| Compound | Case | Method | Remark | Result |
|---|---|---|---|---|
| aqueous Si–N bond breaking in Si(NH$_2$)$_2$(OH)–N(SiH$_3$)$_2$ (model cluster for silicon nitride) by the HO$_2$⁻ ion without breaking its O–O bond | 3 further explicit waters, etchant at 1 mol/L, associative path | PBE0-D3(BJ)/SMD//B3LYP-D4 | this method missed its lab check; in ωB97M-V/SMD it lies below a neighboring minimum, so is no barrier from that side | relative Gibbs energy of TS2 (hydrogen transfer, 25 °C, separated reactants as zero) 43.6 kJ mol⁻¹ |
| Si–N scission of a water-solvated silicon nitride cluster (Si(NH$_2$)$_3$-NHSiF$_3$) by HF in combination with the H$_3$O⁺ cation | 3 further explicit waters, etchant at 1 mol/L, its parts already together, associative path | PBE0-D3(BJ)/SMD//B3LYP-D4 | this method missed its lab check; in ωB97M-V/SMD it lies below a neighboring minimum, so is no barrier from that side | Gibbs free energy of TS2 (2 H transfers) relative to the separated reactants at 25 °C -68.9 kJ mol⁻¹ |
| Si-O acid hydrolysis step in wet etching of Sn silicate with aqueous H$_3$O⁺ (cluster model SiF$_3$-OSn(OH)$_3$) | 3 further explicit waters, etchant at 1 mol/L, associative path | r2SCAN-D4/SMD//B3LYP-D4 | this method missed its lab check; a structure keeps a stray imaginary mode; includes the metal's uptake of water; the metal may hold too few waters; forms with a further bridge, which can be much lower, were left out | Gibbs free energy of TS2 (2 H transfers) relative to the separated reactants at 25 °C -4.1 kJ mol⁻¹ |
| Ge–Ge bond scission in GeH(GeH$_3$)$_2$-GeH$_3$ (Ge cluster model) by aqueous HF$_2$⁻ in the presence of NH$_4$⁺ | 3 further explicit waters, etchant at 1 mol/L, its parts already together, direct path with no adduct | ωB97M-V/SMD//B3LYP-D4 | this method missed its lab check; the vibrations don't confirm a saddle | relative Gibbs energy of TS2 (hydrogen transfer, 25 °C, separated reactants as zero) 153.0 kJ mol⁻¹ |
| HF-mediated W–O bond scission in the WO$_3$ model cluster WO$_2$(OH)-OWO$_2$OH in water | 1 further explicit water, etchant at 1 mol/L, a path on which the metal first binds the new group | PBE0-D3(BJ)/SMD//B3LYP-D4 | this method missed its lab check; the vibrations don't confirm a saddle; includes the metal's uptake of water; the metal may hold too few waters; forms with a further bridge, which can be much lower, were left out | Gibbs free energy of TS2 (W–O bond cleavage) relative to the separated reactants at 25 °C 22.6 kJ mol⁻¹ |
| Si nitride Si-N bond cleavage by OH⁻ (Si(NH$_2$)$_3$-NH$_2$ cluster, aqueous phase) | 1 further explicit water, etchant at 1 mol/L, associative path | DLPNO-CCSD(T)/CBS//B3LYP-D4 plus ωB97M-V/SMD solvation | this method missed its lab check; in ωB97M-V/SMD it lies below a neighboring minimum, so is no barrier from that side; with so few waters the separated reactants lie too high, so the etchant seems too reactive | relative Gibbs energy of TS2 (hydrogen transfer, 25 °C, separated reactants as zero) 31.6 kJ mol⁻¹ |
| aqueous Si-Br bond breaking on post-halogen-etch Si (Si(SiH$_3$)$_3$-Br cluster) with HF as the attacking species | 6 further explicit waters, etchant at 1 mol/L, associative path | ωB97M-V/SMD//B3LYP-D4 | this method missed its lab check; in ωB97M-V/SMD it lies below a neighboring minimum, so is no barrier from that side | Gibbs free energy of TS2 (2 H transfers) relative to the separated reactants at 25 °C -9.8 kJ mol⁻¹ |
| aqueous Si-Cl bond breaking on post-halogen-etch Si (Si(SiH$_3$)$_3$-Cl cluster) with HF as the attacking species | 3 further explicit waters, etchant at 1 mol/L, associative path | LC-ωPBE-D3(BJ)/SMD//B3LYP-D4 | this method missed its lab check; no saddle was found, so a constrained structure stands in for it | Gibbs free energy of TS2 (Si–Cl bond cleavage) relative to the separated reactants at 25 °C 17.6 kJ mol⁻¹ |
| H$_3$PO$_4$-promoted aqueous-phase hydrolysis of the Si-Ge linkage in the SiH$_3$-GeH$_3$ cluster representing SiGe | 3 further explicit waters, etchant at 1 mol/L, direct path with no adduct | LC-ωPBE-D3(BJ)/SMD//B3LYP-D4 | this method missed its lab check; in ωB97M-V/SMD it lies below a neighboring minimum, so is no barrier from that side | Gibbs free energy of TS2 (2 H transfers) relative to the separated reactants at 25 °C 118.3 kJ mol⁻¹ |
| breaking of the Si-O bond in a cluster model of SiO$_2$, Si(OSiH$_3$)(OH)$_2$-OSiH$_3$, on reaction with HF$_2$⁻ in the aqueous phase | 2 further explicit waters, etchant at 1 mol/L, associative path | PBE0-D3(BJ)/SMD//B3LYP-D4 | this method missed its lab check; in ωB97M-V/SMD it lies below a neighboring minimum, so is no barrier from that side | relative Gibbs energy of TS2 (hydrogen transfer, 25 °C, separated reactants as zero) 37.0 kJ mol⁻¹ |
| HO$_2$⁻ oxidation of the Si–C bond of the low-k organosilicate model cluster Si(OSiH$_3$)$_2$(OH)–CH$_3$ in water | 3 further explicit waters, etchant at 1 mol/L, multistep oxidation | ωB97M-V/SMD//B3LYP-D4 | this method missed its lab check; probably too high, as this functional overestimates saddles with a long O-O bond | ΔG‡_TS2 vs. infinitely separated reactants, C-O formation, Si-C and O-O scission, H transfer, 25 °C 124.5 kJ mol⁻¹ |
| cleavage of the Si–Si bond in the Si cluster model SiH(SiH$_3$)$_2$-SiH$_3$ by aqueous F⁻ | 4 further explicit waters, etchant at 1 mol/L, associative path | DLPNO-CCSD(T)/CBS//B3LYP-D4 plus ωB97M-V/SMD solvation | this method missed its lab check; no saddle was found, so a constrained structure stands in for it | Gibbs free energy ΔG at 25 °C of the second transition state, in which the Si–Si bond breaks, referenced to infinitely separated reactants 116.1 kJ mol⁻¹; Gibbs free energy of TS3 (Si-O bond formation) relative to the separated reactants at 25 °C 118.0 kJ mol⁻¹ |
| wet-etch reaction in which aqueous OH⁻ breaks the Si-Si bond of silicon modeled as a SiH$_2$(SiH$_3$)-SiH$_3$ cluster | no further explicit waters, etchant at 1 mol/L, associative path | DLPNO-CCSD(T)/CBS//B3LYP-D4 plus ωB97M-V/SMD solvation | this method missed its lab check; no saddle was found, so a constrained structure stands in for it; with so few waters the separated reactants lie too high, so the etchant seems too reactive | Gibbs free energy ΔG at 25 °C of the second transition state, in which the Si–Si bond breaks, referenced to infinitely separated reactants 3.4 kJ mol⁻¹ |
| hydrolytic Si–N scission mediated by aqueous H$_3$PO$_4$ in a Si(NHSiH$_3$)(NH$_2$)$_2$-NH$_2$ cluster representing silicon nitride | 3 further explicit waters, etchant at 1 mol/L, associative path | ωB97M-V/C-PCM//B3LYP-D4 | this method missed its lab check | Gibbs free energy of TS2 (2 H transfers) relative to the separated reactants at 25 °C 8.1 kJ mol⁻¹; relative free energy at 25 °C of the adduct formed as the second intermediate, with the sum of the isolated reactants set to zero -45.9 kJ mol⁻¹; G(INT3, adduct) − G(separated reactants) at 25 °C -41.3 kJ mol⁻¹ |
| oxidative attack of aqueous H$_2$O$_2$ on the Si–C bond of the Si(OH)F$_2$-CH$_3$ cluster used to model a low-κ organosilicate | 3 further explicit waters, etchant at 1 mol/L, multistep oxidation | ωB97M-V/C-PCM//B3LYP-D4 | this method missed its lab check; probably too high, as this functional overestimates saddles with a long O-O bond | ΔG‡_TS2 vs. infinitely separated reactants, C-O formation, Si-C and O-O scission, H transfer, 25 °C 147.0 kJ mol⁻¹ |
| aqueous silicon–silicon bond oxidation in the Si(OH)$_3$–Si(SiH$_3$)$_3$ cluster model of Si with peracetic acid as the oxidizer | 3 further explicit waters, etchant at 1 mol/L, multistep oxidation | ωB97M-V/SMD//B3LYP-D4 | this method missed its lab check; in ωB97M-V/SMD it lies below a neighboring minimum, so is no barrier from that side | relative Gibbs energy of TS2 (hydrogen transfer, 25 °C, separated reactants as zero) 54.6 kJ mol⁻¹ |
| aqueous cleavage of the Ga-O bond of Ga(OH)2(H2O)-OZn(OH)(H2O)2 (a cluster model of an oxide of In, Ga, Zn or Sn, such as IGZO or ITO) by oxalic acid | 3 further explicit waters, etchant at 1 mol/L, a path on which the metal first binds the new group | PBE0-D3(BJ)/SMD//B3LYP-D4 | this method missed its lab check; no saddle was found, so a constrained structure stands in for it; in ωB97M-V/SMD it lies below a neighboring minimum, so is no barrier from that side; includes the metal's uptake of water; the metal may hold too few waters; forms with a further bridge, which can be much lower, were left out | ΔG of TS2 vs. separated reactants (Ga–O formation, 25 °C) -55.0 kJ mol⁻¹ |